Calculated properties

Calculations on a film with its surfaces parallel to the (100) planes of rubidium sodium manganese fluoride Rb2NaMnF6 (~12 Å thick, outermost F replaced by Cl) with r2SCAN meta-GGA yield an E_vac − E_CBM of 5.09 eV.
With r2SCAN+D3(BJ)+SOC, we obtain for a neutral Rh vacancy (next to 6 Rh and 8 Sc) in Sc4Rh5In in P4/mmm (40-atom cell, from the pure elements) (remark: doubtful: it includes the strain energy of another functional's geometry) a formation enthalpy of 2.91 eV.
With BEEF-vdW, we obtain for the La_Ca defect in Sr-Ca-Zn compound Sr3CaZn4 in P4/mmm (substituted fraction x = 1/4) a near-Fermi-level density of states (DOS, window half-width ≈ 0.4 eV) of 0.715 states/eV per atom.
With DFT (PBEsol), we obtain for the (001) facet of pyrite-type iron ditelluride (thickness t = 9.3 Å) an E_vac − E_CBM of 4.42 eV.
With r2SCAN meta-GGA, we obtain for the (101) facet of scandium titanium phosphide ScTiP in P4/nmm (thickness t = 13.1 Å) an average nearest-neighbor distance of 2.626 Å, a film thickness (nucleus to nucleus) of 12.02 Å and a minimum nearest-neighbour distance of 2.560 Å.
Calculations on the Cd_i[0] defect in cadmium mercury zinc sulfide CdHg2Zn3S6 in P3m1 (supercell size: 48 atoms, reference: pure elements) with HSE06 hybrid DFT (remark: doubtful: it includes the strain energy of another functional's geometry) yield a formation enthalpy of 1.40 eV.
Calculations on the (110) surface of Mg2NiAg in Fm-3m (4.5 Å film) with HSE06 hybrid DFT yield a calculated bandgap of 0.00 eV.
Calculations on NbV3O10 in P1 with LAK (remark: doubtful: it includes the strain energy of another functional's geometry) yield a formation energy referenced to the C2/c phases of Nb2O5 and V2O5 of 5.080 meV/atom.
With r2SCAN meta-GGA, we obtain for a film with its surfaces parallel to the (110) planes of Ti-Pt compound TiPt (~8 Å thick, outermost Pt replaced by Ni) a workfunction of 4.00 eV.
With DFT-LDA, we obtain for elemental silicon (Si) in P2_1/m a calculated maximum gap around the Fermi energy of 0.717 eV and a calculated energy gap between occupied and unoccupied states of 0.717 eV. Experiment gives Si (phase not stated) a band gap of 1.12 eV (298 K, indirect, bulk).
Calculations on Fe substituting for Cu in Cu2CdSnTe4 in I-42m (25% Fe) with DFT (PBEsol) (remark: doubtful: the moment doesn't fit the electron count, so bands are partly filled on this k-mesh) yield a calculated energy gap between occupied and unoccupied states of 0.000 eV.
Calculations on the (010) surface of AgOF in C2/m (4.8 Å film) with DFT (PBEsol) yield a surface formation energy of 0.15 J/m².